At the B1WC level, Cu2HgBr2ClI [P1] (remark: doubtful: it includes the strain energy of another functional's geometry) shows an energy of mixing from Cu2HgBr3I and Cu2HgCl3I in the P1 structure of -0.052 meV/atom.